DFT results

gas-phase reaction SiCl4(NMe3) → SiCl4 + NMe3
functional: ωB97M(2)//PBE0-D3(BJ)
remark: not checked against measurements; a ligand is only loosely held
bond dissociation enthalpy at 298 K: 18.5 kJ/mol

loss of one F atom from adsorbed Al(CH$_3$)F to the W(110) surface, leaving Al(CH$_3$)* and F*
functional: r2SCAN+rVV10//rev-vdW-DF2
remark: the same calculation in rev-vdW-DF2 missed its lab check
activation barrier from the adsorbed reactant: 0.48 eV

ZrO$_2$ (polar orthorhombic Pca2₁) doped with In on 12.5% of the cation sublattice and charge-balanced by vacancies on 3.12% of O sites, stress-free, one quasi-random Zr28In4O62 cell
functional: r2SCAN+rVV10
volume per cation site: 34.15 Å³
mean polar displacement of the anions from their fluorite sites: 0.242 Å

w-ZnO:Be with Be at 33.3% of cation sites, stress-free, one quasi-random Zn32Be16O48 cell
functional: HSE06 on r2SCAN+rVV10 geometries
remark: this method missed its lab check
calculated band gap (counting any defect levels): 3.70 eV

O dangling bond (backed by one Si) near the interface of SiO2 on Si0.75Ge0.25(001) strained to Si, 5.3 Å into the amorphous SiO2 from interface 1, total charge 0, reaction: O-H + H′2 → O-H′ + HH′
functional: HISS
remark: one path at one site in one model; the reactants have a lower arrangement; the same calculation in HSE06 missed its lab check
forward barrier: 3.02 eV

diamond cubic silicon, $\mathrm{Zn_{Si}}$-$\mathrm{Fe_{i}}$ complex, charge 0, spin 2, about Cs symmetry, nucleus: Si with 4 Si at 2.34 to 2.36 Å, 4.81 Å from the atom with the most spin, mean of 2 alike
functional: PBEsol on HSE06 geometries
net spin on the atom (in its Voronoi cell): 0.041 electrons

Cd-doped InAs (F-43m, 5.6×10²⁰ cm⁻³, 3.12% of In sites substituted), periodic array of neutral dopants, at the undoped r2SCAN+rVV10 lattice, no spin-orbit coupling
functional: LAK on r2SCAN geometries
remark: the same calculation in HSE06 missed its lab check
rise of the absorption edge (undoped host with as many holes in rigid bands): 0.353 eV
optical effective mass (undoped host with as many holes in rigid bands): 0.490 m_e
unscreened plasma energy (undoped host with as many holes in rigid bands): 1.25 eV

tetragonal SrTiO3 [I4/mcm], Al on Ti's site, charge 0, spin 1/2, about C1 symmetry, nucleus: Ti with 6 O at 1.82 to 2.16 Å, 2.16 Å from the atom with the most spin
functional: DFT-HSE06
remark: this charge is never the stable one; some of the distortion may be the host's own; the sign means little, as η is near 1
quadrupole coupling eQVzz/h of ⁴⁷Ti: 16.1 MHz
field-gradient asymmetry η: 0.99

Na + Hf system (two neutral atoms in free space), lowest electronic state found, head-on collision, by centre-of-mass energy
functional: scalar-relativistic PBE0
remark: not checked against measurements
distance of closest approach (at 300 eV): 0.734 Å
distance of closest approach (at 1000 eV): 0.522 Å
distance of closest approach (at 3000 eV): 0.3586 Å

gas-phase dissociative electron attachment e⁻ + ZrCl3(StBu) → ZrCl2(StBu) + Cl⁻
functional: B2GP-PLYP-D3(BJ)//ωB97X-D3(BJ)
remark: not checked against measurements
thermochemical threshold energy at 0 K: 1.59 eV

SiCl$_3$F* on tetragonal MoSi$_2$(110) (Mo/Si termination)
functional: r2SCAN+rVV10//rev-vdW-DF2
remark: the same calculation in rev-vdW-DF2 missed its lab check
adsorption energy (negative if bound): -1.64 eV
formation energy (against HF(g), SiH4(g), HCl(g) and H2(g)): -5.50 eV

the reaction MoO2Cl2* → MoO2Cl* + Cl* on Mo(110) precovered with 6.2 O per nm², 1.12 nm² cell
functional: optB88-vdW//rev-vdW-DF2
remark: the same calculation in rev-vdW-DF2 missed its lab check on clean surfaces' barriers; the layer rearranges into a higher form than its reference, and a lower one may exist; no saddle, and the path may rise further
energy of the proposed path's top relative to the gas-phase reactant: -3.78 eV